Formula	Symmetry	System	Theory	Remark	Result
Sc-terminated ScSi(010) surface with one Sc atom at 4.8 Å depth replaced by Ni	-	c shortest, b longest axis (c < a < b)	BEEF-vdW on rescaled rev-vdW-DF2 geometries	the same calculation in rev-vdW-DF2 missed its lab check on pure metals	energy of substituting an atom from ferromagnetic solid nickel for scandium, with the removed atom going to solid scandium 2.19 eV
2H-MoS2	P63/mmc	C on S's site, net spin 0 μB at charge 0 and 1 μB at charge -1	HISS	such values missed their lab check	reorganisation energy λ for q = 0, starting at the q = -1 equilibrium geometry 0.18 eV; Huang-Rhys parameter for charge state 0, from the relaxed geometry of charge state -1 11; effective phonon energy ħΩ in charge state 0, along the 0/-1 configuration coordinate 16 meV; reorganisation energy λ for q = -1, starting at the q = 0 equilibrium geometry 0.48 eV; Huang-Rhys parameter for charge state -1, from the relaxed geometry of charge state 0 13; effective phonon energy ħΩ in charge state -1, along the 0/-1 configuration coordinate 35 meV
amorphous oxide with a metal composition of In:Ga:Zn = 3:1:1	-	Zn atom (bonded to 4 O at 1.96 to 2.12 Å), defect-free, melt-quenched sample 8	HSE06 on r2SCAN geometries	such values missed their lab check; a learned potential made the glass; the sign means little, as η is near 1	⁶⁷Zn C_Q 18.2 MHz
the reaction Ni(tmeda)Cl2* → NiCl2* + tmeda* on Ni/Si-terminated NiSi(111) precovered with 3.9 I per nm²	-	1.54 nm² cell, tmeda: tetramethylethylenediamine	r2SCAN+rVV10//rev-vdW-DF2	the same calculation in rev-vdW-DF2 missed its lab check on clean surfaces' barriers; the path may rise further; any barrier to entering the layer is left out; only an estimate, as no saddle converged; may be bound too weakly, as this method favours another spin	transition-state level on the energy profile, with the gas-phase reactant as zero -1.00 eV
the gas-phase silylation ScBr3 + Si2Cl6 → Sc(SiCl3)Br2 + SiBrCl3	-	-	PBE0-D3(BJ)//ωB97X-D3(BJ)	not checked against measurements; an atom bridges the metal and another atom in the product	ΔH_rxn at 298 K 66.9 kJ mol⁻¹
amorphous oxide with a metal composition of In:Ga:Zn = 1:4:1	-	O atom (neighbours Ga at 1.82 Å (which has 4 O), Zn at 2.00 Å (4 O), In at 2.18 Å (6 O)), quenched sample no. 5, free of defects, convolved with a 1 eV broadening function, energies calibrated on the observed peak of ZnO	r2SCAN with half a core hole	such values missed their lab check; a learned potential made the glass	oxygen K-edge XAS onset (0.25 Mb cross-section threshold) 531.89 eV; centre of gravity of the oxygen K-edge X-ray absorption spectrum over 528–548 eV 538.87 eV; 1st peak energy in O K-XANES (of 3 peaks) 535.2 eV; O K-edge NEXAFS peak energy (2nd peak out of 3) 538.0 eV; E_peak (O K-edge absorption, peak 3 of 3) 544.6 eV
amorphous In-Ga-O with In:Ga = 1:1	-	In atom (bonded to 5 O; 2.70 Å from the defect) at interstitial H (charge -1; as a hydroxyl; nearest metals Ga at 2.4 Å, In at 2.7 Å, In at 2.8 Å, Ga at 3.0 Å and Ga at 3.1 Å)	r2SCAN	such values missed their lab check, which had only other elements; a learned potential made the glass; it may ionize in a larger cell; metals trap two of the electrons, and in HSE06 such forms are almost never as stable as charge +1	¹¹⁵In C_Q 255 MHz; ηQ 0.81
prereactive complex in the gas-phase abstraction reaction of F atoms with Al(CH₃)₂Cl forming Al(CH₂)(CH₃)Cl and HF	-	spin-1/2 state	ωB97X-D3(BJ)	-	ΔS with respect to the free reactants at 298 K and 1 bar -105.9 J/(mol K); bond length d_Al–F of the additional bond between the two reacting species 1.66 Å; Al–F Mayer BO (additional inter-reactant bond) 1.07; q_Hirshfeld (first reactant fragment) 0.32 e; spin density summed over the first reactant's atoms 0.98